Calculated properties

[EAM (force field)] hcp Co (remark: without LO-TO splitting): highest zone-center phonon frequency = 320 cm⁻¹
[SevenNet-0 (machine-learned potential)] trigonal Mn2TiO6 [P-31m] (remark: not the ground state): elastic constant C44 = 98.72 GPa, Poisson's ratio (Hill average) = 0.334, longitudinal speed of sound in a polycrystal = 8.616 km/s, transverse speed of sound in a polycrystal = 4.301 km/s, elastic Debye temperature = 668.9 K
[PBEsol+D3] trigonal Hg5ZnSe4Te2 [P3m1] (remark: without LO-TO splitting): highest zone-center phonon frequency = 205 cm⁻¹
[r2SCAN meta-GGA] HgBe3S3Te [R3m]: density of states within about 0.2 eV of the Fermi level = 0.186 states/eV per atom
[DFT (PBEsol)] CV2 [P-3m1], +3% uniaxial strain along [0001], other dimensions held: lowest optical phonon at the zone centre (negative if imaginary) = 221.6 cm⁻¹
[MACE-MPA-0+D3(BJ) (machine-learned potential)] GeSiO4 [Cmmm], -2% biaxial strain in the (001) plane: energy relative to the unstrained cell = 10.39 meV/atom, mean in-plane stress, positive in tension = -9.944 GPa
[HSE06 hybrid DFT] In3VNi2Se6 [P-62m]: density of states within about 0.4 eV of the Fermi level = 0.523 states/eV per atom, highest zone-centre vibration of the computed cell = 319.4 cm⁻¹
[DFT (PBEsol)] TiCo4Ag3 [I4/mmm] (remark: doubtful): density = 9.479 g/cm³, mean distance to the nearest neighbour = 2.622 Å, lattice constant a = 3.761 Å, lattice constant c = 15.04 Å, mean distance from the Ag site to its 8 nearest neighbours = 2.651 Å